DFT results

Formula & Space group & System & Theory & Remark & Quadrupole coupling eQVzz/h of ¹⁷O [MHz] & Net spin on the atom (in its Voronoi cell) [electrons] \\
\hline
HZO & Pc & complex of silicon incorporated on the hafnium sublattice and nitrogen incorporated on the oxygen sublattice ($\mathrm{Si_{Hf}}$–$\mathrm{N_{O}}$), polar orthorhombic phase, Hf and Zr in alternate (001) planes, charge +2, spin 1/2, on the O site with 2 Hf and 2 Zr at a mean 2.19 Å, about C1 symmetry, nucleus: O with 1 N at 1.36 Å, 1 Zr at 2.15 Å and 1 Hf at 2.24 Å, 1.36 Å from the atom with the most spin & r²SCAN on HSE06 geometries & - & -11.4 & 0.202 \\
alpha-Al2O3 & R-3c & C on O's site next to Zn on Al's site, charge -1, spin 1, about C1 symmetry, nucleus: O with 4 Al at 1.84 to 1.97 Å, 2.71 Å from the atom with the most spin & r²SCAN on HSE06 geometries & - & 2.04 & 0.042 \\
monoclinic hafnium oxide & P2$_{1}$/c & lutetium incorporated on the hafnium sublattice ($\mathrm{Lu_{Hf}}$), charge 0, spin 1/2, about C1 symmetry, nucleus: O with 3 Hf at 2.04 to 2.20 Å, 2.69 Å from the atom with the most spin & r²SCAN on HSE06 geometries & a lower, rearranged state exists & -1.75 & 0.078 \\